{"formula": "zinc-blende gallium(III) phosphide", "case": "gallium–phosphorus divacancy (V_Ga–V_P), charge -3, spin 1/2, about Cs symmetry, nucleus: P with 4 Ga at 2.35 to 2.41 Å, 2.41 Å from the atom with the most spin", "xc": "DD-PBE0 on HSE06 geometries", "remark": "the isotropic part lacks core polarization", "isotropic ³¹P hyperfine coupling a [MHz]": 145, "axial ³¹P hyperfine coupling b (A∥ = a + 2b) [MHz]": 14.4}
{"formula": "zinc-blende InP", "sg": "F-43m", "case": "vacancy of In next to a vacancy of P, charge +1, spin 1/2, about Cs symmetry, nucleus: P with 3 In at 2.51 to 2.53 Å, 3.98 Å from the atom with the most spin, mean of 2 alike", "xc": "DD-PBE0 on HSE06 geometries", "remark": "the isotropic part lacks core polarization", "isotropic ³¹P hyperfine coupling a [MHz]": 69.3, "axial ³¹P hyperfine coupling b (A∥ = a + 2b) [MHz]": 9.98}